When an isolated pair of neutral Mg and Zr atoms (lowest electronic state found, relative to the separate atoms) is calculated with scalar-relativistic r2SCAN (remark: not checked against measurements; r2SCAN's free Zr atom has a configuration that isn't the lowest in CCSD(T)), the interatomic potential at 0.9 Å is 140.6 eV, the interatomic potential at 1 Å is 97.51 eV, the interatomic potential at 1.1 Å is 66.69 eV, the interatomic potential at 1.2 Å is 45.42 eV, the interatomic potential at 1.3 Å is 31.01 eV and the interatomic potential at 1.4 Å is 21.40 eV.